Simulation summary

r²SCAN predicts that the (100) surface of TbRhIn5 (P4/mmm) (ending in half a plane of In over TbRhIn2) has an outward relaxation of surface In atoms relative to the slab center of 0.00 angstrom.
r²SCAN gives interstitial hydrogen complexed with a lattice vacancy in diamond (C) (remark: v_C–H_i(-3) may not be converged) a complex binding energy (energy released on pairing) for Va(C)²⁻ + H(i)⁻ → (Va(C)–H(i))³⁻ of 4.75 eV.